Computed values

At the r²SCAN level, RbKPb2Bi2 (P3m1, no. 156) shows a volume of 41 Å³/atom.
According to EAM (force field), NiW3 (Fm-3m) has a bulk modulus of 237 GPa.